1. Ca4ZnO5 (I4/mmm, no. 139): DFT-PBEsol (remark: doubtful: it includes the strain energy of another functional's geometry) E_f -2.7 eV atom⁻¹
2. MgGa2S2Se2 (C2, no. 5): DFT-PBE (remark: doubtful: it includes the strain energy of another functional's geometry) E_f -0.8 eV atom⁻¹
3. LiMnF3 (Pm-3m, no. 221): DFT-PBEsol E_f -2.3 eV atom⁻¹
4. ZnIn2SnO6 (P-6m2, no. 187): DFT-r2SCAN E_f -1.6 eV atom⁻¹